First-principles data

When MnP4 (monoclinic 8-layer (8L), C2/c) is measured, the band gap is 0.28 eV (single crystal, thermal gap, twice the resistivity activation energy, resistivity vs temperature). HSE gives 2-MnP4 a calculated energy band gap of 1.59 eV.
PET-OMat-S (machine-learned potential) gives In5Sb3Se3 (space group Pmm2, #25) a mean atomic volume of 35.9 Å³ per atom.
r2SCAN+D3(BJ)-ATM predicts that CsLi2RbTe2 (space group P4mm, #99) (using the CsRbLi2Se2 cell parameters) (remark: without LO-TO splitting) has a highest optical phonon frequency at Γ of 382 cm⁻¹.
GGA-PBEsol gives Hg2Zn3Se4Te (space group R3m) (at 4 GPa) a mean atomic volume of 24.4 Å³ per atom.
HSE12s gives AgAuSc (space group I4mm, #107) ([110] axis strained uniaxially by +2%) a calculated energy band gap of 0.00 eV.
GGA-PBEsol predicts that AlIn2P3 (space group P-3m1, #164) has a calculated energy band gap of 0.00 eV.
r²SCAN gives B2MgS4 (space group I4/m, #87) a calculated energy band gap of 2.45 eV.
r2SCAN+D3(BJ) predicts that Cu2MgS2SiTe2 (space group C2, #5) (remark: doubtful) has an orientationally averaged effective hole mass (harmonic average) of 0.534 m₀.
PET-OMAD-S (machine-learned potential) gives Cu2HgSe2SiTe2 (space group Fmm2, #42) a formation energy per atom of -0.16 eV per atom.
GGA-PBEsol predicts that ordered GaP0.6Sb0.4 (space group R3m, #160) ((11-20) biaxial strain, ε = +2%) (remark: without LO-TO splitting) has a highest optical phonon frequency at Γ of 340 cm⁻¹.
PET-MAD-S 1.6 (machine-learned potential) gives AgAlO2 (space group P63/mmc, #194) a directionally averaged lattice thermal conductivity κL at 300 K of 43.68 W m-1 K-1, a lattice thermal conductivity κ⊥ (normal to c) at 300 K of 47.34 W m-1 K-1, a c-axis component of the lattice thermal conductivity tensor at 300 K of 36.37 W m-1 K-1 and an average lattice thermal conductivity of the isotopically pure crystal at 300 K of 44.29 W m-1 K-1.
HSE gives HfZrSi2As2 (space group P4mm) a mean atomic volume of 17.8 Å³ per atom.